Calculated properties

Formula & Symmetry & System & expt. & Functional & Remark & Result \\
\hline
Bi2SeTe2 & Cm & - & - & r2SCAN+D3(BJ) & - & mean atomic volume 33.5 Å^3/atom \\
TbAgTe2 & P-421m & - & - & MACE-MPA-0 (machine-learned potential) & not the ground state & mean atomic volume 30.0 Å^3/atom \\
GdP & Fm-3m & (110) surface, 10.0 Å film & - & LDA & - & density of states within about 0.2 eV of the Fermi energy 0.299 states/eV per atom; highest spin moment of any atom 7.185 μB \\
NiSiO3 & C2/c & neutral O vacancy (site 3 of 3), 40-atom cell & - & PBEsol & - & calculated maximum gap around the Fermi energy 0.702 eV; calculated energy of the lowest unoccupied state relative to the highest occupied state 0.702 eV \\
Ni2Si(0 1 0) surface & Pmmn & 3.8-Å-thick slab & - & PBEsol & - & surface energy γ 2.26 J/m2 \\
F6MoZn(11-20) surface & R-3 & 5.2-Å-thick slab & - & r2SCAN+rVV10 & - & magnetic moment 0.25 μB per atom \\
FeMnNi3Pd3 & P4mm & - & - & PBEsol & - & magnetic moment 1.16 μB per atom \\
GePbS4SeSn4Te & Cm & - & - & HSE06 & - & calculated band gap 1.21 eV \\
MgLa2Zn4Si3 & C222 & Sb substituting for Si (4-fold site), 1 in 9 & - & vdW-DF3-opt2 & doubtful & density of states within about 0.4 eV of the Fermi energy 0.366 states/eV per atom \\
Ag2AuSe4Si & I-42m & - & - & r2SCAN+SOC & - & density of states within about 0.2 eV of the Fermi energy 0.649 states/eV per atom \\
Zr2Pd4ZnAl & P-3m1 & Fe substituting for Pd (next to 4 Pd, 3 Zn and 4 Zr), 1 in 16 & - & HSE06 & - & energy of substitution 3.11 eV \\
CoAg3Cu2 & P3m1 & (11-20) surface, 4.1 Å film & - & PBEsol & - & calculated band gap 0.00 eV \\
BaGa5 & - & (10-10) film, about 8 Å thick, with Au for the outermost Ga & - & PBEsol & - & E_vac − E_F 3.91 eV \\
O2Se & Pmc21 & - & O2Se (P42/mbc): refractive index 1.76 (at 589 nm) & G0W0+BSE & - & binding energy of the lowest Q = 0 exciton 1.276 eV; first bright exciton energy E_X 4.847 eV; threshold energy for strong absorption (10 per micrometer) 4.666 eV; optical reflectance for 589 nm light 11.91 %; refractive index at a wavelength of 589 nm 2.054 \\
Au2Bi2Sn(0 1 0) surface & P21/m & 8.6-Å-thick slab & - & r2SCAN & - & mean nearest-neighbor separation 2.785 Å; film thickness measured between the outermost atomic centers 6.855 Å; separation of the closest pair of atoms 2.702 Å \\
Al12Ni(0 0 1) surface & Im-3 & 11.2-Å-thick slab & - & HSE06 & - & E_vac − E_F 4.10 eV \\